optB86b-vdW on r²SCAN geometries run on cubic RuSi (ruthenium silicide) (Pm-3m, #221), Mn in solid solution, chemical-potential range limited by precipitation of the pure elements or by vacancies forming spontaneously, without other compounds as competing phases (remark: the same calculation in r2SCAN missed its lab check; this route is in doubt) finished: Ru-rich equilibrium activation enthalpy of diffusion via V_Ru, with its most stable site as the zero of energy = 5.45 eV, Si-rich equilibrium activation enthalpy of diffusion via V_Ru, with its most stable site as the zero of energy = 4.85 eV